First-principles data

## zinc at the [1-10] tilt Σ3 (112) symmetric coincidence-site-lattice grain boundary in BCC Mo, 1 solute atom per 0.73 nm²
r2SCAN meta-GGA results
remark: not checked against measurements
solute segregation energy at the fracture surface, lowest-energy site of both surfaces, relative to a substitutional site in bulk Mo (negative means attraction to the surface): -1.20 eV